Calculated properties

At the HSE12s level, the La5As4Bi (110) surface (I4/mmm) (film 6.2 angstroms in thickness) shows a computed smallest valence-to-conduction band gap at the same k-point of 0.225 eV.
According to HSE06+D3(BJ), a sheet of Sn2Se3Te (Pmn21) (2 layers) has a computed smallest valence-to-conduction band gap at the same k-point of 0.554 eV.
According to DFT-HSE06, the PbCdOCl2 (010) surface (P21/c) (film 18.1 angstroms in thickness) has a computed smallest valence-to-conduction band gap at the same k-point of 4.513 eV.
According to DFT-PBEsol, the Na2TiTeO6 (11-20) surface (R-3) (film 8.1 angstroms in thickness) has a computed smallest valence-to-conduction band gap at the same k-point of 1.810 eV.
In experiments on bulk Mg3V2O8 (Cmce), the optical gap is 3.85 eV (fundamental absorption boundary, optical absorption). At the HSEsol level, the (0001) surface of Mg3V2O8 (R-3m) (13.7 Å film) shows a computed smallest valence-to-conduction band gap at the same k-point of 2.867 eV.
At the TM level, the (100) surface of K2CaSn2S4 (C2/m) (13.0 Å film) shows a computed smallest valence-to-conduction band gap at the same k-point of 1.302 eV.
At the DFT-HSE06 level, the Al5PAsSb3 (010) surface (Imm2) (film 8.4 angstroms in thickness) shows a computed smallest valence-to-conduction band gap at the same k-point of 1.464 eV.
At the DFT-HSE06 level, the (11-20) surface of CaLa2ZrO6 (R-3) (11.9 Å film) shows a computed smallest valence-to-conduction band gap at the same k-point of 4.854 eV.
At the DFT-r2SCAN level, a slab cut parallel to the (10-10) plane of MgCd3Zn2S6 (~12 Å slab cut parallel to {11-20} of the hexagonal parent structure, with Te occupying the outermost S sites) shows a computed smallest valence-to-conduction band gap at the same k-point of 2.632 eV.
According to GLLB-SC, LiCaAs (Pnma) has a computed smallest valence-to-conduction band gap at the same k-point of 2.513 eV.
According to DFT-HSE06, Pb3S2Se (P21/m) has a computed smallest valence-to-conduction band gap at the same k-point of 0.875 eV.
Measurements on bulk Mg2GeSe4 (orthorhombic, Pnma) find a band gap of 2.02 eV (single crystal). According to DFT-HSE06, the Mg2GeSe4 (101) surface (I-42m) (film 10.5 angstroms in thickness) has a computed smallest valence-to-conduction band gap at the same k-point of 3.025 eV.
According to HISS, the CuAsSe2 (100) surface (Pna21) (film 11.4 angstroms in thickness) (remark: doubtful: the cell's symmetry or starting geometry may have kept it from a lower structure) has a computed smallest valence-to-conduction band gap at the same k-point of 1.311 eV.
At the DFT-HSE06 level, the Sn5SSe4 (110) surface (C2/m) (film 7.9 angstroms in thickness) shows a computed smallest valence-to-conduction band gap at the same k-point of 1.100 eV.
According to DFT-HSE06, the YSc5P6 (010) surface (C2/m) (film 5.6 angstroms in thickness) (remark: doubtful) has a computed smallest valence-to-conduction band gap at the same k-point of 0.245 eV.
At the DFT-HSE06 level, La2OS2 (Cmc21) shows a computed smallest valence-to-conduction band gap at the same k-point of 3.168 eV.